{"formula": "Sr₃OI₃Cl", "sg": "P1̄", "xc": "an optimally tuned hybrid (PBE-based, with a spin-orbit correction)", "theoretical direct–fundamental bandgap difference (optimally tuned hybrid functional) [eV]": 0.00}
{"formula": "strontium plumbate (SrPbO₃)", "sg": "R3c", "xc": "an optimally tuned hybrid (PBE-based, with a spin-orbit correction)", "theoretical direct–fundamental bandgap difference (optimally tuned hybrid functional) [eV]": 0.00}
{"formula": "GaGeP", "sg": "Pmn2₁", "xc": "an optimally tuned hybrid (PBE-based, with a spin-orbit correction)", "theoretical direct–fundamental bandgap difference (optimally tuned hybrid functional) [eV]": 0.10}
{"formula": "V₂Ta₃K₃O₁₄", "sg": "P31m", "xc": "an optimally tuned hybrid (PBE-based, with a spin-orbit correction)", "theoretical direct–fundamental bandgap difference (optimally tuned hybrid functional) [eV]": 0.56}